- SnSiGe2 (P3m1), -1.2% uniaxial strain along [11-20]: r²SCAN calculated VBM–CBM gap 0.0 eV
- CdSnO<sub>2</sub> (P4/nmm, no. 129), at 0.5 gigapascals: HSEsol calculated min. direct gap 1.916 eV